DFT results

Calculations on interstitially incorporated Ru in amorphous W₄N (optimized from starting points in the largest free-volume pockets, avg. over sites) with r²SCAN (remark: this method missed its lab check; a learned potential made the glass; other atoms move most in some hops; single hops understate the barrier to diffusion) yield a barrier of the easiest single hop of 1.39 eV and a solution energy at the easiest hop's saddle (against bulk Ru) of 2.42 eV.
Calculations on the reaction [C5H7O2]* + AlMe2(OiPr) → Me* + [C5H7O2]AlMe(OiPr)* (AlMe2(OiPr) = isopropoxodimethylaluminium) at a full inhibitor layer of acetylacetone (enol) (bound by Hacac + OH* → C5H7O2* + H2O; 3.6 per nm²), less one molecule per cell, on non-crystalline Al₂O₃ with 7.2 surface OH groups per square nanometer (slab cell with a surface area of 1.11 nm²) with optB88-vdW//r²SCAN+rVV10 (remark: not checked against measurements; a higher saddle may lie on the way; one patch of a glass that a learned potential made; the slab has a lower form) yield a transition-state energy (relative to the separated reactants) of -0.17 eV and an activation barrier (from the adsorbed state) of 1.27 eV.
With ωB97M-V/C-PCM//B3LYP-D4, we obtain for the oxidation of the Si-Si linkage in Si(SiH₃)₂(OH)-SiH₃ (a molecular model of silicon) in aqueous media with Cl₂ as the oxidant (+3 explicit H2O, 1 M etchant, 1-step oxidation) (remark: this method missed its lab check) a Gibbs energy of the reactant complex relative to the separated reactants (25 °C) of 18.1 kJ/mol, a Gibbs energy of the transition state relative to the separated reactants (2 Si-Cl bonds form, Si-Si breaks and Cl-Cl breaks, 25 °C) of 77.3 kJ/mol and a Gibbs energy of the product complex relative to the separated reactants (25 °C) of -381.4 kJ/mol.
Calculations on the aqueous conversion of [Bi(C5H7O2)(H2O)6]²⁺ (square antiprismatic, singlet, ligand bound by 2 carbonyl O) to [Bi(C5H7O2)(H2O)5]²⁺ (pentagonal bipyramidal, singlet, ligand bound by 2 carbonyl O) (balanced by liquid water; ligand, in any protonation state: acetylacetonate) with r²SCAN-D4/SMD//B3LYP-D4 with no outer waters (remark: not checked against measurements) yield a standard Gibbs energy change at 25 °C of -1.0 kJ/mol.
With PBEsol on r²SCAN geometries, we obtain for the model's only Hf atom bonded to five O and one Ti in the orthorhombic Hf0.5Zr0.5O2 in a stack of Hf₀.₅Zr₀.₅O₂ (orthorhombic) between TiN(111) contacts (remark: atoms' shifts narrowly missed their lab check; one small model of the interface; the stack's own moments are left out; the shift's zero is unsure by a few tenths of an eV; the frozen core made Hf's shifts 21% too large in test molecules) an initial-state Hf 4f binding-energy shift (relative to the mean line 3 to 5.5 Å from the metal in the orthorhombic Hf0.5Zr0.5O2) of -0.18 eV.
With r²SCAN-D4//ωB97X-D3(BJ), we obtain for the gas-phase dissociative ionization e⁻ + EtCp → C7H8 (SMILES CCC1=CC=C[C]1) + H⁺ + 2 e⁻ (parent molecule: ethylcyclopentadienyl radical) (remark: not checked against measurements) a thermochemical threshold energy at 0 K of 18.30 eV.
With rev-vdW-DF2, we obtain for the reaction of adsorbed hfac with adsorbed H₂O to give adsorbed Hhfac and adsorbed OH on Ir(111) (Hhfac: hexafluoroacetylacetone (enol), hfac: hexafluoroacetylacetonate) (remark: not checked against measurements) a reaction energy (each species adsorbed separately) of 0.20 eV.
Calculations on the reaction SiBr2* → SiBr* + Br* on TiSi(210) with non-spin-polarized r²SCAN+rVV10//rev-vdW-DF2 (remark: the same calculation in rev-vdW-DF2 missed its lab check; these minima needn't be the lowest) yield a forward barrier from the local minimum just before the transition state of 0.184 eV and a reverse barrier from the local minimum just after the transition state of 0.188 eV.
With LAK on r²SCAN geometries, we obtain for an O atom (bonded to 1 In and 1 Ga at 1.79 to 2.02 Å) in amorphous InGaZnO4 (defect-free, quenched sample 8) (remark: such values missed their lab check; a learned potential made the glass) a quadrupole coupling C_Q of ¹⁷O of -5.63 MHz.
With r²SCAN, we obtain for interstitial H in amorphous In-Ga-O with an In/Ga atomic ratio of 1/2 (sample-averaged, E_F = CBM, ½H₂ reference) (remark: a learned potential made the glass; not checked against measurements) a formation energy at the most stable site (charge +1) of -1.00 eV and a formation energy at the most stable site (charge -1, counting only the hydride at -1) of 0.76 eV.
Calculations on an inhibitor layer of butylphosphonic acid (bound by BuPO3H2 + OH* → PC4H10O3* + H2O) on amorphous SiO2 with 4.1 OH per nm² (1.45 nm² cell) with optB88-vdW//r²SCAN+rVV10 (remark: r2SCAN+rVV10 missed its lab check on layers' densities and losses; one patch of a glass that a learned potential made; the reference surface relaxed to a lower form; the slab has a lower form) yield a saturation coverage (until sites run out or further molecules gain over 0.6 eV less than the first) of 3.4 molecules per nm².
With RPBE, we obtain for C interstitial at the asymmetric 70° (10 6̄ 4̄ 1)/(8 6̄ 2̄ 9̄) grain boundary in hcp Ru (site ranked 39 of 94 by stability with a machine-learned interatomic potential (1 = most stable), 0.99 solute atoms/nm²) (remark: not checked against measurements) a segregation energy from its most stable site in bulk Ru (negative if bound) of -0.70 eV.
Calculations on the reaction Mo(cht)(CO)3 → Mo(cht)(CO)2* + CO (Mo(cht)(CO)3 = tricarbonyl(cycloheptatriene)molybdenum) at a full inhibitor layer of acetic acid (bound by AcOH + NH2* → C2H3O2* + NH3; 4.3 per nm²), less one molecule per cell, on NH₂/NH-terminated amorphous Si₃N₄ (4.3 NH₂/nm², 4.3 NH/nm²) (1.16 nm² periodic slab, gas held at 10 Pa) with transition-state theory on ωB97M-V//r²SCAN+rVV10 (remark: not checked against measurements; its edge-sharing tetrahedra may be unusually reactive; one patch of a glass that a learned potential made; the slab has a lower form; with estimated vibrations) yield a log10 of the rate constant of the reaction from the adsorbed state in s⁻¹ (250 °C) of -0.9.
With r²SCAN+rVV10, we obtain for the band of the Si-H stretch of SiH bonded to Cl and two Si (one mode per cell) at the reacting site before the step Cl* + H* → HCl(g) (with one atom from each of two neighbouring top atoms that aren't dimerised (SiH-Cl and SiH-H); each site atom also has an outer H) on Si(001)-2×1 with all other surface sites capped by H (A_cell = 2.4 nm²) a mean length of the stretching bonds of 1.490 Å and a Cartesian force constant between the bond's two atoms (along the bond) of 15.8 eV/Å².
With PBE0-D3(BJ)//ωB97X-D3(BJ), we obtain for SiO(OH) → Si(OH) + O (gas phase) (remark: not checked against measurements) a bond dissociation energy at 0 K of 5.58 eV.
Calculations on the elementary step MoO₂Br₂* → MoO₂Br* + Br* on H-covered Mo(110) with 10.7 preadsorbed H atoms per nm² (lateral cell area: 1.12 nm²) with rev-vdW-DF2 (remark: the layer rearranges into a higher form than its reference, and a lower one may exist) yield a Mo-Br distance in the transition state (breaking bond) of 3.35 Å, a magnitude of the transition state's imaginary frequency (rigid slab) of 54 cm-1, a net Bader charge on the adsorbate in the transition state of -1.75 e and a zero-point correction to the forward barrier of -0.01 eV.
Calculations on the reaction MoO2Br2 → MoO2Br* + Br* at a full inhibitor layer of acetylacetone (enol) (bound by Hacac → C5H7O2* + ½ H2; 3.4 per nm²), less one molecule per cell, on pristine TiN(100) (1.78 nm² periodic slab, gas held at 10 Pa) with transition-state theory on rev-vdW-DF2//r²SCAN+rVV10 (remark: not checked against measurements; from a constrained structure, not a true saddle; the adsorbed precursor is ionized, so this holds only at about one per cell; the top may be a constrained point on the way into the layer; with estimated vibrations) yield a Arrhenius activation energy of the reaction from the adsorbed state (400 °C) of 0.28 eV and a log10 of the rate constant of the reaction from the adsorbed state in s⁻¹ (400 °C) of 10.5.
With r²SCAN+rVV10, we obtain for the anatase polymorph of TiO₂ with 1 O-site vacancy and substitution of 2 Ti by In per 12 formula units (space group P1, fully optimized lattice, most stable atomic arrangement found) (remark: not checked against measurements) a shortest lattice constant of 3.768 Å, a middle lattice constant of 3.851 Å, a longest lattice constant of 9.972 Å, a volume per formula unit of 36.18 Å³ and a largest displacement from an ideal site of 0.62 Å.
With LAK + Landauer transport, we obtain for the 45.0° [110] (2̄ 2 7)/(5̄ 5 3) ATGB in RuAl (CsCl structure) (remark: the same calculation in r2SCAN missed its lab check on pure metals' clean boundaries; a lower structure may exist) a specific resistance of 1.49 fΩ m², a mean electron reflection probability (incident from the (-2 2 7) grain) of 66.1 %, a mean electron reflection probability (incident from the (-5 5 3) grain) of 67.5 % and a Landauer conductance per area of 0.4479 ×10¹⁵ S/m².
Calculations on the reaction Zr* + NH3(g) → Zr(NH3)* at a top Zr atom (originally bonded to already come out onto the surface, 6.4 Å from its site, and has 6 F) on fluorinated monoclinic ZrO₂(1̄11) surface at a F coverage of 18.0 nm⁻² (1.33 nm² supercell with the surface rebuilt) with r²SCAN+rVV10 (remark: not checked against measurements; includes a rearrangement of the surface; the surface has many rebuilt forms, and lower ones may exist; the surface is metastable, as it has a lower form) yield a reaction energy of the ligand's uptake of -1.46 eV.
Calculations on diffusion of the O vacancy along the Σ13 (510)[001] symmetric tilt grain boundary in rock-salt MgO (charge state 0) with r²SCAN (remark: not checked against measurements; not relaxed in its magnetic state) yield a segregation energy from the same defect in bulk MgO (negative if bound) of -0.75 eV.
Calculations on an O atom (bonded to 3 Ga; 3.72 Å from the defect) at an O vacancy holding one H (charge +1; as H on metal; the missing O was bonded to 3 Ga; nearest metals Ga at 1.7 Å, Ga at 1.8 Å, Ga at 2.4 Å, Ga at 3.0 Å and Ga at 3.1 Å) in amorphous Ga2O3 with r²SCAN (remark: such values missed their lab check; a learned potential made the glass; includes a lasting rearrangement of the glass) yield a quadrupole coupling C_Q of ¹⁷O of 5.10 MHz and a field-gradient asymmetry η of 0.57.
Calculations on the reaction Rh(MeCp)(chd)* + O* → Rh(cyclo[CH2CHCHCHCHCH])(MeCp)* + OH* on Rh(111) (chd: 1,3-cyclohexadiene) with r²SCAN+rVV10//rev-vdW-DF2 (remark: this method puts whole depositions too far uphill; the slab's lower magnetic state isn't used) yield a reaction energy (each species adsorbed separately) of -2.40 eV.
Calculations on Pt₂Si₃ [P6₃/mmc] (geometry optimized at the r²SCAN level) with LAK + Boltzmann transport with a constant mean free path (remark: the same calculation in r2SCAN missed its lab check) yield an ordinary weak-field Hall coefficient at 295 K (negative if electron-like) (field along a) of 2.41 ×10⁻¹⁰ m³/C, an ordinary weak-field Hall coefficient at 295 K (negative if electron-like) (field along c) of 0.311 ×10⁻¹⁰ m³/C and an ordinary weak-field Hall coefficient at 295 K (negative if electron-like) (averaged over directions) of 1.71 ×10⁻¹⁰ m³/C.